{"formula": "Au3 Ba2 Pd1 Zn4", "sg": "No. 115", "case": "Ga replacing Au (4-fold site), 1 in every 12 substituted", "xc": "HSE", "density of states N(E) averaged over approximately EF ± 0.4 eV [states/eV per atom]": 0.407}
{"formula": "Co1 Ga2 Zr6", "sg": "No. 189", "xc": "MS-B86bl", "density of states N(E) averaged over approximately EF ± 0.4 eV [states/eV per atom]": 1.080}